We ran r²SCAN+rVV10 on PtIrMo₆ in Pm3̄ (remark: doubtful: it includes the strain energy of another functional's geometry) and found that its energy relative to the composition-weighted average of Mo₃Ir and Mo₃Pt in their Pm3̄n forms is 9.717 meV per atom.